DFT results

When Nb10V14GaSn7H2 (#47) is calculated with DFT (r2SCAN), the V/N is 16.2 A^3/atom.

When the (113) surface of Co3Ni4Pt (P4/mmm) is calculated with DFT (r2SCAN), the WF is 4.84 eV.

When KSbS2 (#15) is calculated with r²SCAN+rVV10, the shear modulus is 9 GPa and the elastic modulus is 24 GPa.

When a (111)-oriented surface of BaCaCrF7 (#13) is calculated with DFT (r2SCAN), the surface energy σ is 0.49 J m⁻².